Simulation summary

Sc4CS3 in Cmmm by TM -> atomic volume 16.4 Å3/atom
KBaHgSb in F-43m, No. 216 by GGA-PBEsol -> atomic volume 34.1 Å3/atom